Simulation summary

crystal & space group & case & functional & result \\
\hline
Al$_{2}$O$_{3}$ (aluminum(III) oxide) & - & O primary knock-on atom (PKA), corundum structure, PKA coordinated by 4 Al, 190-atom supercell, T = 0 K, recoil direction about 3° from [-1010] and 48° from the direction to a bonded neighbor, impact parameter 0.1 Å with the O atom 2.5 Å ahead, single trajectory at a PKA energy of 22.6 eV & r²SCAN molecular dynamics & final number of aluminum vacancies (V_Al) 0.00; final number of oxygen vacancies (V_O) 1; final N$_{int}$ + N$_{off}$-site + N$_{antisite}$ 2; like-atom replacement count 1; final PKA displacement 2.3 Å \\
AlN (aluminium nitride) & P6$_{3}$mc & Al primary knock-on atom (PKA), wurtzite phase, primary knock-on atom with 4 N nearest neighbors, 192-atom simulation cell, T = 0 K, initial velocity along [-0.51 0.89 -0.38 -1], 42° from the vector to a nearest neighbor, aimed 0.5 Å wide of the N atom 4.3 Å ahead, one 51.4 eV recoil event & r²SCAN molecular dynamics & final number of aluminum vacancies (V_Al) 1; final number of nitrogen vacancies (V_N) 0.00; final N$_{int}$ + N$_{off}$-site + N$_{antisite}$ 1; like-atom replacement count 1; final PKA displacement 4.4 Å \\